Simulation summary

Crystal; Symmetry; System; Theory; Remark; Result
tetragonal PbTiO3; P4mm; Be on Pb's site; r²SCAN; -; "distance between Be and its nearest neighbor O in the 0 charge state 1.58 Å; Be off-site displacement, q = 0 1.42 Å"
tetragonal zirconium silicate; I4_1/amd; Be_Si center; DD-RSH-CAM; -; "distance between Be and its nearest neighbor O in the -1 charge state 1.61 Å; Be off-site displacement, q = -1 0.18 Å; distance between Be and its nearest neighbor O in the -2 charge state 1.65 Å; Be off-site displacement, q = -2 0.00 Å"
Dy2O3; Ia-3; Be on Dy's site, on the 8a site with 6 O neighbours at a mean 2.28 Å; HSE; this charge state isn't settled; "distance between Be and its nearest neighbor O in the +3 charge state 1.62 Å; Be off-site displacement, q = +3 0.90 Å; distance between Be and its nearest neighbor O in the +1 charge state 1.70 Å; Be off-site displacement, q = +1 0.70 Å; distance between Be and its nearest neighbor O in the -1 charge state 1.59 Å; Be off-site displacement, q = -1 1.02 Å"